Simulation summary

- BaBe2N2 [No. 140], start: r²SCAN: G₀W₀@r2SCAN minimum over k of E_c(k) − E_v(k) in r2SCAN-based G0W0 2.76 eV, E_g,dir − E_g (G0W0 on r2SCAN) 0.05 eV
- H in Mo with 220 ppm of Rh impurities at 100 °C: DFT (PBE) diffusion barrier 0.119 eV, trap binding energy E_b 0.254 eV
- Na2HfCl6 (sodium hexachlorohafnate) [No. 148]: r2SCAN+rVV10 volume per atom 25.3 Å3/atom
- NaLuS2 (sodium lutetium sulfide) [No. 166], (10-14) surface: DFT (r2SCAN) ionisation energy 5.42 eV
- CdI2-type manganous iodide: r2SCAN+rVV10 volume per atom 33.4 Å3/atom
- Ir3ZnB2 [P42/mmc]: DFT (r2SCAN) calculated density 15.60 g cm⁻³, energy above the convex hull of competing phases 9 meV atom⁻¹, cohesive energy 6.14 eV per atom, total density of states (TDOS) at E_F 0.31 per eV per atom
- model 660618 of the silicon (001) surface with an extra 1 Cl, 2 F and 1 H: PBEsol ΔE vs. initial structure -2.76 eV
- ZrSiS [P4/nmm], face: (0 0 1): DFT (r2SCAN) proportion of the equilibrium crystal habit covered by {001} faces 63 %
- ordered YOI0.5Cl0.5 [No. 99]: hybrid DFT (HSE06) theoretical energy band gap 4.58 eV
- CdW2O2S5 [C2], (100) surface: band alignment in G0W0 (on r2SCAN's bands) E_vac − E_VBM (G0W0, lowest-energy surface) 7.94 eV, G0W0 electron affinity 5.12 eV
- Sr2LuTaO6 [No. 12]: r2SCAN, of the electrons alone, at long wavelengths index of refraction 2.029, birefringence Δn 0.015
- Zn3BN3 [No. 194]: r2SCAN+rVV10 theoretical energy band gap 0.51 eV